r²SCAN run on Ir19Al18Si24 [I4/mmm] finished: net magnetic moment μ = 0.00 μB/atom
r2SCAN+rVV10 run on LiZnGa3As4 [P-43m, #215] finished: net magnetic moment μ = 0.00 μB/atom
r2SCAN+rVV10 run on Sc2Ge3Br6Cl6 [P-31m] finished: net magnetic moment μ = 0.00 μB/atom
r²SCAN run on Mg2Pt3Bi [P4/nmm] finished: net magnetic moment μ = 0.00 μB/atom
HSEsol run on AgMgInS3 [Cc, #9] finished: net magnetic moment μ = 0.00 μB/atom
r2SCAN+rVV10 run on SrAg2SiSe4 [I222] finished: net magnetic moment μ = 0.00 μB/atom
r2SCAN+U run on Ba2GaV2O9 [P21/m] finished: net magnetic moment μ = 0.00 μB/atom
r²SCAN run on layered perovskite Sr2MoO4 [I4/mmm, #139] finished: net magnetic moment μ = 0.00 μB/atom
r²SCAN run on Au2InGaAlSn [P-4m2, #115] finished: net magnetic moment μ = 0.00 μB/atom
r2SCAN+rVV10 run on Zr2TiC2 [P-3m1] finished: net magnetic moment μ = 0.00 μB/atom
r²SCAN run on Ba4Sc3TcO12 [Im-3m, #229] finished: net magnetic moment μ = 0.00 μB/atom
HSE run on Sr3Sc4O9 [R3, #146] finished: net magnetic moment μ = 0.00 μB/atom
r²SCAN run on Y7Ir16SbO48 [P-31m] finished: net magnetic moment μ = 0.00 μB/atom
r2SCAN+rVV10 run on LiSbO3 [R-3] finished: net magnetic moment μ = 0.00 μB/atom
r²SCAN run on CeHf7O16 [P1, #1] finished: net magnetic moment μ = 0.00 μB/atom
GGA-PBEsol run on HfTaNbC3 [Imm2, #44] finished: net magnetic moment μ = 0.00 μB/atom
r2SCAN+rVV10 run on Cs2Cu2HgSeS2 [Pmma] finished: net magnetic moment μ = 0.00 μB/atom
r2SCAN+rVV10 run on rock-salt cesium fluoride [Fm-3m, #225] finished: net magnetic moment μ = 0.00 μB/atom
r2SCAN+U+rVV10 run on SnMoO4 [P213] finished: net magnetic moment μ = 0.00 μB/atom
r²SCAN run on Ag2FeO4 [Fd-3m, #227] finished: net magnetic moment μ = 0.00 μB/atom
r²SCAN run on Ce8BiTh3O24 [P3m1, #156] (remark: the magnetic order is undecided) finished: net magnetic moment μ = 0.03 μB/atom
r²SCAN run on Ir6ZnGa4Al [P4mm, #99] finished: net magnetic moment μ = 0.00 μB/atom
GGA-PBEsol run on CsLi17Nb18O36 [P-3, #147] finished: net magnetic moment μ = 0.00 μB/atom
r²SCAN run on CaMnPt6Al2 [I4/mmm, #139] finished: net magnetic moment μ = 0.00 μB/atom